According to r²SCAN, ZrTiW intermetallic in No. 74 has a wavelength (dip in reflectance) of 670 nm and a reflectance (dip in reflectance) of 55 %.

According to r²SCAN, AcRh3Sn2 in P6/mmm has a wavelength (dip in reflectance) of 500 nm and a reflectance (dip in reflectance) of 40 %.

At the r²SCAN level, Ba3Ir2Zn7 intermetallic in No. 139 shows a wavelength (dip in reflectance) of 610 nm and a reflectance (dip in reflectance) of 30 %.

According to r²SCAN, the strontium zinc germanide Sr2Zn3Ge in No. 25 has a wavelength (dip in reflectance) of 430 nm and a reflectance (dip in reflectance) of 28 %.

According to r²SCAN, MnFe2Co3 intermetallic in No. 123 has a wavelength (dip in reflectance) of 460 nm and a reflectance (dip in reflectance) of 52 %.

According to r²SCAN, Ca2AgAl in P4/mmm has a wavelength (dip in reflectance) of 580 nm and a reflectance (dip in reflectance) of 42 %.

According to r²SCAN, SrTiIr intermetallic in No. 129 has a wavelength (dip in reflectance) of 540 nm and a reflectance (dip in reflectance) of 37 %.

At the r²SCAN level, CaZn5Ga7 intermetallic in No. 44 shows a wavelength (dip in reflectance) of 540 nm and a reflectance (dip in reflectance) of 81 %.

According to r²SCAN, TaAl3 intermetallic in No. 139 has a wavelength (dip in reflectance) of 510 nm and a reflectance (dip in reflectance) of 47 %.

At the r²SCAN level, CaZn2Al2 in P4/nmm shows a wavelength (dip in reflectance) of 740 nm and a reflectance (dip in reflectance) of 46 %.

At the r²SCAN level, Sc8P3Te4S in No. 166 shows a wavelength (dip in reflectance) of 460 nm and a reflectance (dip in reflectance) of 29 %.

According to r2SCAN+rVV10, the terbium antimonide Tb4Sb3 in No. 220 has a wavelength (dip in reflectance) of 580 nm and a reflectance (dip in reflectance) of 33 %.